Crystal, Space group, System, Theory, Remark, Result
zinc monoxide, -, "Cu–Na complex (Cu_Zn–Na_Zn), charge -1, spin 1/2, about Cs symmetry, nucleus: O with 3 Zn at 1.95 to 1.97 Å and 1 Cu at 2.00 Å, 2.0 Å from the atom with the most spin, mean of 2 alike", r2SCAN on HSE06 geometries, -, ¹⁷O quadrupole coupling constant -0.63 MHz; Voronoi atomic spin population ρ 0.054 electrons
a-In–Ga–Zn–O with cation ratio In:Ga:Zn = 3:2:1, -, "O atom (bonded to 1 In and 2 Ga at 1.86 to 2.15 Å), undefected host, quenched structure no. 8", r²SCAN, such values missed their lab check; a learned potential made the glass, electric quadrupole coupling constant C_Q of the O-17 nucleus 6.00 MHz; electric-field-gradient (EFG) asymmetry η 0.72
the reaction Co(acac)3* → Co(CH3C(O)CHC(CH2)O)(acac)2* + H* on Co/Si-terminated CoSi(100) precovered with 3.8 I per nm², -, "1.56 nm² cell, acac: acetylacetonate", rev-vdW-DF2, the search may have missed a lower arrangement of the layer, "dTS(C-H), breaking bond 1.55 Å; ν_imag of the transition state (magnitude, slab frozen) 1002 cm^-1; Q_ads^TS (Bader, net) -0.83 e; change in forward activation energy on including zero-point energy -0.15 eV"
the reaction CCCHC(O)CO* → CCCHCO* + CO* on Rh(100), -, -, RPBE//rev-vdW-DF2, -, activation barrier relative to the adsorbed reactant 0.22 eV
monoclinic hafnium(IV) oxide, -, "Sc–Cu complex (Sc_Hf–Cu_i), charge -1, spin 1/2, about C1 symmetry, nucleus: O with 1 Cu at 1.94 Å, 2 Hf at 2.09 to 2.13 Å and 1 Sc at 2.14 Å, 1.94 Å from the atom with the most spin", r2SCAN on HSE06 geometries, this charge is never the stable one; in a test radical the isotropic part was over 25% off the all-electron value, isotropic ¹⁷O hyperfine constant A_iso -29.2 MHz; anisotropic ¹⁷O hyperfine coupling constant b (A∥ = a + 2b) -11.5 MHz
cubic molybdenum, "Im-3m, #229", "Ti randomly substituted for Mo, concentration of 12.0 per 100 host sites", LDA on PBEsol geometries, -, "g(EF), electronic density of states per atom at the Fermi level 0.54 states/(eV atom)"
hexagonal vanadium(III) nitride, "P-6m2, #187", Mg diffusing interstitially, r²SCAN, -, magnetic moment of Mg in the lowest-energy state 0 Bohr magnetons; relaxation volume in the lowest-energy state 15.7 Å3; nearest magnesium-nitrogen separation in the lowest-energy state 1.78 Å; nearest magnesium-vanadium separation in the lowest-energy state 2.21 Å
alpha-quartz SiO2, P3221, "C on Si's site next to interstitial Na, charge 0, spin 1/2, about C1 symmetry, nucleus: O with 1 C at 1.37 Å, 1 Si at 1.65 Å and 1 Na at 2.77 Å, 1.37 Å from the atom with the most spin", r2SCAN on HSE06 geometries, -, ¹⁷O quadrupole coupling constant -9.00 MHz; Voronoi atomic spin population ρ 0.082 electrons
pristine NiSi(010) in the Pnma setting with b as the smallest lattice parameter, -, "Pt atom (in C2H6Pt; bonded to 2 C, and to 2 Si and 2 Ni of the surface) of reacted Pt(MeCp)Me3 (split into C2H6Pt (on Ni and Si), C6H7 (on Ni and Si) and CH3 (on Si)), surface coverage 0.89 nm⁻²", PBEsol ΔSCF on r2SCAN+rVV10 geometries, "not checked against measurements; the thin slab distorts; the surface is metastable, as it has a lower form; other products may be lower; less sure for a transition metal in a compound", "core-level Pt 4f7/2 binding-energy shift (relative to Pt bonded to 8 C in gaseous Pt(MeCp)Me3, after adding the adsorbate-free surface's work function) -2.00 eV"
a-In–Ga–Zn–O with cation ratio In:Ga:Zn = 3:1:1, -, "In atom (bonded to 5 O; 3.73 Å from the defect) at an O vacancy (charge +2; the missing O was bonded to 4 In; nearest metals In at 2.2 Å, In at 2.5 Å, In at 2.6 Å, In at 2.7 Å and In at 3.1 Å)", HSE06 on r2SCAN geometries, "such values missed their lab check, which had only other elements; a learned potential made the glass", ¹¹⁵In quadrupole coupling C_Q (eQV_zz/h) -238 MHz
adsorbed Cu monomer at a type-B step (triangular microfacet) on Ag(111), -, -, transition-state theory on RPBE with r2SCAN+rVV10's prefactor, "the same calculation in r2SCAN+rVV10 missed its lab check on barriers; only a scale, as the barrier is under 3 kT", on-terrace surface-diffusion hopping rate per path at 25 °C 1.3e+11 s⁻¹; on-terrace surface-diffusion hopping rate per path at 100 °C 2.3e+11 s⁻¹; on-terrace surface-diffusion hopping rate per path at 250 °C 4.3e+11 s⁻¹; on-terrace surface-diffusion hopping rate per path at 400 °C 6.1e+11 s⁻¹
a-In-Ga-O (cation ratio In:Ga = 2:1), -, "In atom (bonded to 5 O; to 6 O without the defect; 2.54 Å from the defect) at an O vacancy holding one H (charge +1; as H on metal; the missing O was bonded to 4 In; nearest metals In at 2.1 Å, In at 2.1 Å, In at 2.4 Å, In at 2.5 Å and Ga at 3.4 Å)", LAK on r2SCAN geometries, "such values missed their lab check, which had only other elements; a learned potential made the glass", ¹¹⁵In quadrupole coupling C_Q (eQV_zz/h) 317 MHz
monoclinic zirconium(IV) oxide, -, "N interstitial defect (N_i), spin-polarized, total moment 0 μB at charge state +5 and 1 μB at charge state +4, not the lowest-energy structure but a metastable one at charge state +5", r²SCAN, one charge is never the lowest (negative U); an unsure charge correction; one charge would lose its carrier to a band; such values missed their lab check, "energy of the effective phonon mode at charge +5, 1D configuration coordinate for the +5/+4 transition 46 meV; lattice relaxation energy in charge state +4, starting from the relaxed structure of charge state +5 1.46 eV; Huang–Rhys factor S for relaxation in charge state +4 from the geometry of charge state +5 28; energy of the effective phonon mode at charge +4, 1D configuration coordinate for the +5/+4 transition 48 meV; PL FWHM (0 K, electron capture, initial charge +5) 0.54 eV"
"monoclinic ZrO2, space group P21/c, with Sr on 6.25% and Nb on 12.5% of cation sites", -, "unstressed, disorder represented by a single Zr26Nb4Sr2O64 quasirandom cell", r2SCAN+rVV10, -, average Bader charge of Nb 2.86 e; average Bader charge of Zr 2.68 e; average Bader charge of Sr 1.59 e; average Bader charge of O -1.32 e
SiH3(NMe2) adsorbed on bare NiO(100), -, associative (non-dissociative) adsorption at 0.73 nm⁻², rev-vdW-DF2//r2SCAN+rVV10, not checked against measurements; no Hubbard U, adsorption energy (negative if bound) -1.76 eV
"Si(100)-(2×1), with one I on each dimer atom", -, "etch step (*Si)2(*SiI)SiI + Cl(g) → (*Si)2SiICl + *SiI• (Cl• breaking the Si-Si dimer bond), 1.18 nm² cell", RPBE//r2SCAN+rVV10, not checked against measurements; includes the strain of a crowded layer; without the halogen atom's spin-orbit coupling, adsorption energy of the unreacted molecule (negative = exothermic) -0.77 eV
gas-phase reaction Ti(OMe)3(OEt) → Ti(OMe)3 + OEt, -, -, PBE0-D3(BJ), not checked against measurements, "ΔrS(298 K, 1 bar) 196 J/(mol K)"
the reaction TiCpCl3* + Si* → TiCpCl2* + SiCl* on Si/Ti-terminated C54-TiSi2(131) (axes a < b < c), -, -, harmonic transition-state theory on optB88-vdW//rev-vdW-DF2, "the same calculation in rev-vdW-DF2 missed its lab check on barriers; the barrier may be too low, as DFT didn't follow the whole path", "common logarithm of the rate constant of the forward reaction in s⁻¹ per site, at 200 °C and unit coverages 5.2; common logarithm of the rate constant of the forward reaction in s⁻¹ per site, at 300 °C and unit coverages 6.4; common logarithm of the rate constant of the forward reaction in s⁻¹ per site, at 400 °C and unit coverages 7.3; log10(k_rev/s⁻¹) at 300 °C, per site at unit coverages 2.4"
clean TiN(100) surface, -, "one impact of a neutral 15 eV Ar atom, θ = 0°, impact point 0.1 Å from the topmost atom, N, trajectory 0.10 Å from top-level N and 0.10 Å from Ti lying 2.2 Å beneath the top, T = 0 K, depth measured downward from the host's top atom, negative above it", r2SCAN molecular dynamics, "one trajectory, not a mean", distance of the incident particle from the nearest target atom 67.3 fs into the simulation 2.86 Å; distance of the incident particle from the nearest target atom 81.2 fs into the simulation 3.31 Å; distance of the incident particle from the nearest target atom 93.8 fs into the simulation 3.33 Å; distance of the incident particle from the nearest target atom 107.2 fs into the simulation 3.33 Å; distance of the incident particle from the nearest target atom 120.3 fs into the simulation 3.71 Å
hafnium zirconate, "Pc, #7", "Si–O complex (Si_Hf–O_i), polar orthorhombic phase, Hf and Zr in alternate (001) planes, charge -2, at a 3-fold site of O, C1 symmetry, atom: the defect's O, with 1 Si, 1 Hf, 1 Zr and 6 O as neighbours", r²SCAN, -, maximum eigenvalue of the atom's 3×3 on-site Hessian block (all other atoms frozen) 31.9 eV/Å²; second-largest eigenvalue of the single-atom Hessian (all other atoms frozen) 17.1 eV/Å²; minimum principal value of the onsite force-constant tensor Φii (all other atoms clamped) 6.58 eV/Å²
silicon vacancy (V_Si) in the vicinity of the Si(001)-Al2O3 interface, -, "0.4 Å into the Si from interface 2, the lower (001) face of Si against Al2O3, at a site bonded to 2 O + 2 Si", HISS, one site in one model; shallow levels aren't counted; includes a wider rearrangement of the stack; the carrier is trapped on other atoms nearby; its rebonding leaves an atom further out short of a bond, equilibrium charge state at EF = E_VBM of Si 1 e; charge state of lowest formation energy at the Si conduction band minimum -2 e
tetragonal GaAlSb2, "P-4m2, #115", "As interstitial defect (As_i), ordered alloy", r2SCAN+rVV10, -, Bader charge of the As atom in charge state +1 -0.48 e; Bader charge of the As atom in charge state 0 -1.09 e; Bader charge of the As atom in charge state -1 -1.16 e
α-Al2O3, R-3c, "Mg on Al's site next to Zn on Al's site, in its lowest form at each charge", HSE06, its two charges lie on unlike sites or axes; not checked against measurements, "charge-state transition level (+/0) referenced to the VBM 0.40 eV; dε(+1/0)/dP, referenced to the VBM -8 meV/GPa; rate of change with pressure of EC − ET for the (+1/0) level 59 meV/GPa"
O-vacancy defect near the Al2O3–In0.5Ga0.5As(001) (cation-terminated) interface, -, "0.1 Å from interface 1 into the In0.5Ga0.5As, whose upper (001) face is cation-terminated and abuts Al2O3", TASK, one site in one model; one charge is only metastable; the same calculation in HSE06 missed its lab check, (+2/+1) charge transition level above the VBM of In0.5Ga0.5As -0.48 eV; (+2/0) charge transition level above the VBM of In0.5Ga0.5As -0.50 eV; (+1/0) charge transition level above the VBM of In0.5Ga0.5As -0.53 eV; (0/-1) charge transition level above the VBM of In0.5Ga0.5As 3.03 eV; (0/-2) charge transition level above the VBM of In0.5Ga0.5As 2.06 eV; (-1/-2) charge transition level above the VBM of In0.5Ga0.5As 1.09 eV